Hf3Zr2TiN6 in P2/m, No. 10 / LDA (remark: doubtful: it includes the strain energy of another functional's geometry) / excess enthalpy over a mechanical mixture of P2/m HfTiN2 and P2/m HfZrN2: 15.81 meV atom⁻¹